Simulation summary

Compound, Symmetry, Case, Functional, Remark, Result
4H-SiC, P63mc, "Al on Si's site next to P on Si's site, in its lowest form at each charge", DFT-r2SCAN, not checked against measurements, "relaxation volume (charge 0) 0.9 Å³; slope of the formation energy with tensile biaxial strain in the (001) plane (charge 0) -32 meV/%; slope of the formation energy with tensile strain under uniaxial stress along [100] (charge 0, minimum over orientations) -20 meV/%; slope of the formation energy with tensile strain under uniaxial stress along [100] (charge 0, maximum over orientations) -9 meV/%"
gallium(III) arsenide (GaAs), -, "Si_Ga-Zn_Ga associate, in its lowest form at each charge", DFT-r2SCAN, -, "relaxation volume (charge 0) -4.3 Å³; slope of the formation energy with tensile biaxial strain in the (001) plane (charge 0, minimum over orientations) 20 meV/%; slope of the formation energy with tensile biaxial strain in the (001) plane (charge 0, maximum over orientations) 24 meV/%; slope of the formation energy with tensile strain under uniaxial stress along [110] (charge 0, minimum over orientations) 9 meV/%; slope of the formation energy with tensile strain under uniaxial stress along [110] (charge 0, maximum over orientations) 12 meV/%"
monoclinic gallium(III) oxide, -, "Fe_Ga-Li_i associate, in its lowest form at each charge", DFT-HSE06, not checked against measurements, relaxation volume (charge 0) 9.6 Å³
HZO (HfZrO4), "Pc, No. 7", "C_O-Sc_Hf associate, an ordered alloy, in its lowest form at each charge", DFT-r2SCAN, not checked against measurements, "relaxation volume (charge -1, Fermi level at the valence band top) 7.2 Å³; relaxation volume (charge -1, Fermi level at the conduction band bottom) 5.1 Å³; slope of the formation energy with tensile biaxial strain in the (001) plane (charge -1, Fermi level at the valence band top) -70 meV/%; slope of the formation energy with tensile strain under uniaxial stress along [100] (charge -1, Fermi level at the valence band top) 83 meV/%"
gallium(III) nitride (GaN), -, "Ca_Ga-S_N associate, in its lowest form at each charge", DFT-r2SCAN, not checked against measurements, relaxation volume (charge 0) 22.4 Å³; slope of the formation energy with tensile biaxial strain in the (001) plane (charge 0) -527 meV/%; slope of the formation energy with tensile strain under uniaxial stress along [100] (charge 0) -178 meV/%